CsPbClF2 in #107 was studied in r2SCAN+rVV10, where its mass density equals 5.82 g cm⁻³, its formation energy ΔEcp relative to the most competing phases equals 32 meV/atom and its cohesive energy equals 3.85 eV per atom. PoTe in P4/mmm was studied in r2SCAN+rVV10, where its mass density equals 8.16 g cm⁻³, its formation energy ΔEcp relative to the most competing phases equals 52 meV/atom, its cohesive energy equals 2.43 eV per atom and its N(EF) equals 0.56 per eV per atom. Within DFT-PBE, ZrNi4Be8 in #139 is found to have a mass density of 5.16 g cm⁻³, a formation energy ΔEcp relative to the most competing phases of 65 meV/atom, a cohesive energy of 4.56 eV per atom and a N(EF) of 0.60 per eV per atom. Within DFT-r2SCAN, Cs2MgSiO4 in #36 is found to have a mass density of 4.22 g cm⁻³, a formation energy ΔEcp relative to the most competing phases of 19 meV/atom and a cohesive energy of 5.01 eV per atom. RuBe3 in #59 was studied in DFT-r2SCAN, where its mass density equals 5.80 g cm⁻³, its formation energy ΔEcp relative to the most competing phases equals -33 meV/atom, its cohesive energy equals 4.82 eV per atom and its N(EF) equals 0.06 per eV per atom. Mg4Au3Bi in #123 was studied in DFT-r2SCAN, where its mass density equals 9.42 g cm⁻³, its formation energy ΔEcp relative to the most competing phases equals 46 meV/atom, its cohesive energy equals 2.90 eV per atom and its N(EF) equals 0.29 per eV per atom. La3Ir4Ge16 in #139 was studied in DFT-r2SCAN, where its mass density equals 8.46 g cm⁻³, its cohesive energy equals 4.89 eV per atom and its N(EF) equals 0.342 per eV per atom. KBe2Zn2P3 in #166 was studied in DFT-r2SCAN, where its mass density equals 3.23 g cm⁻³ and its cohesive energy equals 3.08 eV per atom. Within DFT-r2SCAN, theta-CuGa2 is found to have a mass density of 7.39 g cm⁻³, a formation energy ΔEcp relative to the most competing phases of 20 meV/atom and a N(EF) of 0.24 per eV per atom. Within DFT-r2SCAN, HoTl in Pm-3m is found to have a mass density of 11.58 g cm⁻³, a formation energy ΔEcp relative to the most competing phases of 23 meV/atom and a N(EF) of 0.69 per eV per atom. KSmSe2 in #166 was studied in r2SCAN+rVV10, where its mass density equals 4.85 g cm⁻³ and its formation energy ΔEcp relative to the most competing phases equals -174 meV/atom. demicheleite-(Br) (BiSBr) in Pnma was studied in r2SCAN+rVV10, where its mass density equals 6.49 g cm⁻³, its formation energy ΔEcp relative to the most competing phases equals -41 meV/atom and its cohesive energy equals 3.02 eV per atom. When it is measured, the density is 6.83 g/cm³ (298 K, X-ray). Within DFT-r2SCAN, LiAu2Ga in P4/mmm is found to have a mass density of 12.32 g cm⁻³, a formation energy ΔEcp relative to the most competing phases of 84 meV/atom, a cohesive energy of 3.15 eV per atom and a N(EF) of 0.29 per eV per atom. Within r2SCAN+rVV10, Li3Ge2Cl7 in #1 is found to have a mass density of 2.73 g cm⁻³ and a cohesive energy of 3.36 eV per atom. Ca5Ga2As6 in #55 was studied in DFT-r2SCAN, where its mass density equals 4.23 g cm⁻³, its formation energy ΔEcp relative to the most competing phases equals -16 meV/atom and its cohesive energy equals 3.69 eV per atom. Experimentally, it has a density of 4.11 g/cm³ (orthorhombic, directly measured). IrOF4 in #87 was studied in r2SCAN+D4, where its mass density equals 6.14 g cm⁻³. Within r2SCAN+rVV10, PdP4S3 in #217 is found to have a mass density of 2.14 g cm⁻³, a formation energy ΔEcp relative to the most competing phases of 115 meV/atom and a cohesive energy of 3.69 eV per atom. Within DFT-r2SCAN, Sc2PdIn in #225 is found to have a mass density of 6.40 g cm⁻³, a formation energy ΔEcp relative to the most competing phases of 86 meV/atom, a cohesive energy of 4.31 eV per atom and a N(EF) of 0.67 per eV per atom. NiCuZn in #25 was studied in DFT-r2SCAN, where its mass density equals 8.98 g cm⁻³, its formation energy ΔEcp relative to the most competing phases equals 32 meV/atom, its cohesive energy equals 3.48 eV per atom and its N(EF) equals 0.32 per eV per atom. Within DFT-r2SCAN, LiCu2Au in #129 is found to have a mass density of 10.25 g cm⁻³, a cohesive energy of 3.37 eV per atom and a N(EF) of 0.253 per eV per atom. Zr5CuSb3 in #193 was studied in DFT-r2SCAN, where its mass density equals 7.86 g cm⁻³, its formation energy ΔEcp relative to the most competing phases equals -61 meV/atom, its cohesive energy equals 5.22 eV per atom and its N(EF) equals 0.48 per eV per atom. Within DFT-r2SCAN, LiMg4Au5Ge5 in Imm2 is found to have a mass density of 8.25 g cm⁻³, a formation energy ΔEcp relative to the most competing phases of 59 meV/atom, a cohesive energy of 3.34 eV per atom and a N(EF) of 0.35 per eV per atom. NbReO6 in #107 was studied in vdW-DF-cx, where its mass density equals 5.46 g cm⁻³ and its formation energy ΔEcp relative to the most competing phases equals 19 meV/atom. Within DFT-r2SCAN, LiTiB4 in #191 is found to have a mass density of 3.05 g cm⁻³, a cohesive energy of 5.74 eV per atom and a N(EF) of 0.182 per eV per atom.